Crystal; Case; Method; Remark; Ground-state Bader charge of C [e]; Bader charge on C in the core-hole state, including the charge of the hole [e]; Bader electrons gained by the adsorbate upon core-hole creation (overestimates the charge transfer)
ZnO(10-10) (wurtzite, clean surface); "C atom (in C9H21O3Ti; bonded to H, O and 2 C; C-O 1.42 Å, C-C 1.52 Å) of the adsorbed product of the step Ti(OiPr)4 → Ti(OiPr)3* + OiPr*, at a coverage of 0.75/nm²"; r2SCAN on r2SCAN+rVV10 geometries; the product may have lower forms; 0.56; -0.54; 0.21
bare C54-TiSi2(001); C atom (bonded to H, 2 C and Hf, and to Ti of the surface) of intact adsorbed HfCp(NMe2)3, coverage 0.64 per nm²; r2SCAN on r2SCAN+rVV10 geometries; "the thin slab distorts; the surface is metastable, as it has a lower form; partly dissociated, with a bond stretched by over 18%; at best metastable, as a reacted form is lower"; -0.37; -1.24; 0.81